{"formula": "SrNi2Ge", "sg": "P63/mmc", "case": "(10-13) surface, no spin", "xc": "r²SCAN", "work function [eV]": 3.37}
{"formula": "GaTaRh₂(111) surface", "sg": "Fm3̄m", "xc": "r²SCAN", "work function [eV]": 5.04}
{"formula": "CdAgSb(110) surface", "sg": "F4̄3m", "xc": "r2SCAN+rVV10", "work function [eV]": 4.63}
{"formula": "InPt₂Pr₂(210) surface", "sg": "P4/mbm", "xc": "GGA-PBEsol", "work function [eV]": 3.94}
{"formula": "Ac2Ga2Te", "sg": "R-3m", "case": "(01-18) surface", "xc": "r2SCAN+D4", "work function [eV]": 3.37}
{"formula": "Sr₃Ge₂N₂(100) surface", "sg": "P2₁/m", "xc": "r²SCAN", "work function [eV]": 3.03}
{"formula": "Ag₂Ba(101̄1) surface", "sg": "Imma", "xc": "r²SCAN", "work function [eV]": 2.75}
{"formula": "AlFe₃Sc₂(101̄1) surface", "sg": "P6₃/mmc", "xc": "r²SCAN", "work function [eV]": 3.30}
{"formula": "Os₄Sc₃Pa(111) surface", "sg": "P4/mmm", "xc": "r²SCAN", "work function [eV]": 3.50}
{"formula": "Al₂Zr₃N(310) surface", "sg": "P4₁32", "xc": "r²SCAN", "work function [eV]": 3.77}
{"formula": "Ti₅O(201̄) surface", "sg": "C2/c", "xc": "r²SCAN", "work function [eV]": 4.45}
{"formula": "SnAu₂Ag₃(110) surface", "sg": "Fddd", "xc": "GGA-PBEsol", "work function [eV]": 4.75}
{"formula": "ZnHf(210) surface", "sg": "Pm3̄m", "xc": "r2SCAN+rVV10", "work function [eV]": 4.14}
{"formula": "Rh₄Ni₅(301) surface", "sg": "I4/mmm", "xc": "LDA", "work function [eV]": 5.53}
{"formula": "SrKN₄(110) surface", "sg": "I4₁/amd", "xc": "r2SCAN+rVV10", "work function [eV]": 2.01}
{"formula": "GaMg₆Ge₂(110) surface", "sg": "Immm", "xc": "r2SCAN+rVV10", "work function [eV]": 3.60}